DFT results

Formula & Space group & System & Functional & Remark & Defect formation energy with E$_F$ halfway between the VBM and CBM [eV] \\
\hline
HoO$_4$Ta & C2/c & point defect Ho$_{i}$, at the chemical potential limit most favorable to the defect & r²SCAN with HSE06 band edges & - & 2.58 \\
Zr2SeS3 & C2/m & Zr vacancy, site 4i at 0.25 0 0.63, in the growth that favours it most & r²SCAN+rVV10 with HSE06 band edges & further charges may be stable & 3.09 \\